r2SCAN with spin–orbit coupling predicts that disilver chromate (Ag$_{2}$CrO$_{4}$) in Fd$\bar{3}$m has a spin-orbit split-off energy of 0.078 eV, a spin splitting ΔE$_{VB}$ of 0.00 meV, a valence-band spin-splitting coefficient α of 0.00 eV Å, a magnitude of the conduction-band spin splitting of 0.00 meV and a k-linear conduction-band spin-splitting coefficient of 0.00 eV Å.

r²SCAN predicts that La2FeIr4P3 in P-4m2 has a B$_{0}$ of 186 GPa.

r2SCAN+rVV10 predicts that AgPd$_{2}$Te$_{6}$ (silver palladium telluride) in C2/m has a ρλ along the worst axis of 59.0 ×10⁻¹⁶ Ω m².

r2SCAN+rVV10 gives KYTe$_{2}$ (potassium yttrium telluride) in R$\bar{3}$m a m* of holes parallel to the (001) plane of 0.38 m_e and an effective hole mass along the crystallographic c axis of 2.3 m_e.

r2SCAN+rVV10 gives Rb2CdPH in P21/m an electric field gradient V$_{zz}$ at Cd of 28.8 ×10²¹ V/m², a Cd quadrupolar asymmetry parameter η$_{Q}$ of 0.34, an electric field gradient V$_{zz}$ at P of 3.36 ×10²¹ V/m², a P quadrupolar asymmetry parameter η$_{Q}$ of 0.87, an electric field gradient V$_{zz}$ at H of 0.42 ×10²¹ V/m² and a H quadrupolar asymmetry parameter η$_{Q}$ of 0.08.

r2SCAN+rVV10 predicts that C$_{10}$H$_{12}$Br$_{2}$CuN$_{4}$O$_{2}$ in P$\bar{1}$ has a m$_{e}$* along a of 31 m_e.

r²SCAN gives intermetallic NbVMo$_{2}$ in Fm$\bar{3}$m a small-sphere absorption in water over the 400–700 nm range of 11 μm²/μm³ and a small-sphere absorption in water over the 700–1350 nm range of 3.9 μm²/μm³.

r²SCAN predicts that intermetallic FeCo$_{6}$Ga$_{3}$ in P2$_{1}$/m has a Fe 3d partial density of states at the Fermi level per eV per Fe atom of 0.10, a Co 3d partial density of states at the Fermi level per eV per Co atom of 0.27, a Ga 4s partial density of states at the Fermi level per eV per Ga atom of 0.034 and a Ga 4p partial density of states at the Fermi level per eV per Ga atom of 0.15.

r²SCAN gives Y6MnSn2 in P-62m an Y 4d partial density of states at the Fermi level per eV per Y atom of 0.65, a Mn 3d partial density of states at the Fermi level per eV per Mn atom of 0.56, a Sn 5s partial density of states at the Fermi level per eV per Sn atom of 0.008 and a Sn 5p partial density of states at the Fermi level per eV per Sn atom of 0.19.

r²SCAN gives intermetallic ScRhPdGa in I$\bar{4}$m2 a theoretical band gap of 0.00 eV.

r²SCAN predicts that Pr$_{12}$Re$_{5}$C$_{15}$ (praseodymium rhenium carbide) in P$\bar{6}$2m has an average Bader volume of Pr of 20.2 Å^3, an average Bader volume of Re of 21.8 Å^3 and an average Bader volume of C of 14.9 Å^3.

r2SCAN+rVV10 shifted to the HSE06 gap gives Tl$_{3}$OCl in P6$_{3}$/mmc a real part of the refractive index at 589 nm with the electric field perpendicular to c of 3.24 and a refractive index n$_{c}$ at 589 nm of 2.78.

r2SCAN+U gives SrMnSi$_{2}$O$_{6}$ in C2/c a second-order elastic constant C$_{11}$ of 189 GPa, a second-order elastic constant C$_{12}$ of 87.8 GPa, a second-order elastic constant C$_{13}$ of 67.3 GPa, a second-order elastic constant C$_{22}$ of 165 GPa, a second-order elastic constant C$_{23}$ of 72.2 GPa and a second-order elastic constant C$_{33}$ of 249 GPa.

r²SCAN gives Sr$_{4}$CaB$_{3}$N$_{6}$ in Im$\bar{3}$m (remark: metallic, and in good metals electrons carry most of the heat) a K/μ of 2.11, a longitudinal wave velocity of 6.01 km s⁻¹, a transverse acoustic velocity of 3.23 km s⁻¹, a Debye-averaged speed of sound of 3.61 km s⁻¹, a Debye temperature θ$_{D}$ of 430 K and a minimum phonon thermal conductivity of 1.1 W/m·K.

r²SCAN gives intermetallic Hf$_{3}$Zr$_{2}$Al in Cmmm a B$_{0}$ of 104 GPa.

r²SCAN gives ordered Cu$_{3}$In$_{0.5}$Ga$_{0.5}$ in Pmm2 a small-sphere absorption in water over the 400–700 nm range of 26 μm²/μm³ and a small-sphere absorption in water over the 700–1350 nm range of 1.2 μm²/μm³.